First-principles data

* substoichiometric polar Pca2_1 ZrO2 with uncompensated oxygen vacancies occupying 1.56% of the O sublattice, -2% biaxially strained single-domain (001) film, Zr32O63 cell, axes 1 and 3 along the long axis and the fluorite-referenced polarization, respectively: LDA (remark: not checked against measurements) C11 452 GPa, C22 389 GPa, C33 389 GPa, C23 147 GPa, C13 151 GPa, C12 212 GPa
* low quartz (SiO2), Zn_Si center, lowest-energy configuration for each charge state: r2SCAN (remark: not checked against measurements) lowest principal value of the defect elastic dipole, q = -2, Fermi energy at the valence-band maximum (expansion positive) 0.4 eV, intermediate principal value of the force dipole tensor (elastic dipole, positive for dilation of the crystal) in the -2 charge state, EF at the valence band top 0.8 eV, largest elastic dipole eigenvalue at charge -2, Fermi energy at the valence-band maximum (positive if the lattice expands) 6.6 eV
* bare W(110), reaction Hf(NMe2)4 → Hf(NMe2)3* + NMe2* (Hf(NMe2)4 = tetrakis(dimethylamido)hafnium) at a full inhibitor layer of iodoethane (bound by EtI → C2H4* + I* + ½ H2; 2.7 per nm²), less one molecule per cell,, 1.48 nm² cell, gas at 10 Pa: transition-state theory on optB88-vdW//r²SCAN+rVV10 (remark: not checked against measurements; from a constrained structure, not a true saddle; the inhibitors move aside, over an unknown barrier; the product can fall back, so it assumes a further step that takes 1 s; the reference layer relaxed to a lower form; with estimated vibrations) log10(net TOF / s⁻¹) at 150 °C, without competing reactions -13.0, log10(net TOF / s⁻¹) at 250 °C, without competing reactions -14.3, log10(net TOF / s⁻¹) at 350 °C, without competing reactions -15.1
* gas-phase dissociation CH2CHO⁻ → CH2=C=O⁻ + H, parent molecule: vinoxy radical: ωB97M-V//ωB97X-D3(BJ) (remark: not checked against measurements) ΔE of dissociation at 0 K 3.61 eV
* monoclinic HfO2 (P21/c), F on O's site next to interstitial H, on the O site with 3 Hf neighbours at a mean 2.08 Å, net spin 0 μB at charge +2 and 1 μB at charge +1: HSE06 (remark: one charge is never the lowest (negative U); the pair isn't bound at some charges; such energies were too low in their lab check) vertical optical transition energy for electron ionization at q = +1 1.42 eV
* SrTiO3 glass, reaction Ti-O + H2O → Ti-OH + H-O of one molecule with one Ti-O bond, attack on Ti in one TiO4 unit, breaking a representative 1.78 Å bond to O with 1 Ti and 3 Sr neighbors at 99°, 108° and 133° to that bond: rev-vdW-DF2 on r²SCAN+rVV10 geometries (remark: barely checked against measurements; a learned potential made the glass; other bonds change too; probably about 0.2 eV too low, to judge by coupled cluster on molecules; the search is unsure in glasses with a metal; the attacked bond doesn't fully break) TS energy (relative to the isolated molecule and bare glass) 0.70 eV
* gaseous ZrCl(OH), name: chloro(hydroxo)zirconium: r²SCAN-D4//ωB97X-D3(BJ) (remark: the singlet is spin-contaminated, so the true gap may differ much; a ground state's spin is unsure) electronic energy difference (singlet minus triplet) 0.13 eV
* deposition of TiSi2(s) from TiBr4(g) and 4 SiH2Cl2(g), releasing 2 SiBr2(g) and 8 HCl(g): RPBE//rev-vdW-DF2 (remark: this method missed its lab check, putting depositions too far uphill) ΔE_elec of reaction 8.62 eV, Gibbs reaction energy at 200 °C, all gases at 1 bar each 5.29 eV, Gibbs reaction energy at 300 °C, all gases at 1 bar each 4.64 eV, Gibbs reaction energy at 400 °C, all gases at 1 bar each 3.99 eV